DFT results

periclase (MgO), Li–N defect pair (Li_Mg–N_O), charge +3, spin 1/2, about Cs symmetry, nucleus: Mg with 5 O at 1.95 to 2.14 Å and 1 N at 2.34 Å, 2.34 Å from the atom with the most spin, mean of 2 alike | PBEsol on HSE06 geometries | ²⁵Mg quadrupolar coupling constant CQ 6.47 MHz | ∫(ρ↑ − ρ↓) dV over the atom's Voronoi cell 0.007 electrons